Calculated properties

## Hf₂TaPd in P4/mmm, No. 123
DFT-r2SCAN results
interband imaginary permittivity ε″ at 0.5 eV: 54
interband imaginary permittivity ε″ at 0.75 eV: 57
interband imaginary permittivity ε″ at 1 eV: 41
interband imaginary permittivity ε″ at 1.25 eV: 35
interband imaginary permittivity ε″ at 1.5 eV: 36
interband imaginary permittivity ε″ at 2 eV: 19